Calculated properties

monoclinic ZrO2 in P21/c, F on O's site next to interstitial H | HSE (remark: at or just beyond a band edge in HSE06) | transition level above valence band (0/-2): 5.29 eV | transition level below conduction band (0/-2): -0.08 eV
Bi2O2Se in C2/c, interstitial H, in the growth that favours it most | r2SCAN+rVV10 with HSE06 band edges | formation energy with Fermi level at valence band top (charge +1): -0.53 eV | formation energy with Fermi level at valence band top (charge 0): 1.08 eV | formation energy with Fermi level at valence band top (charge -1): 2.94 eV